DFT results

MS-PBEl run on LaScCo4Ni2C2 (space group I4/mmm, no. 139) (remark: doubtful: the cell and its end members may not have kept one structure) finished: mixing energy relative to ScCo2NiC and LaCo2NiC in the P4/mmm structure = 22.50 meV atom⁻¹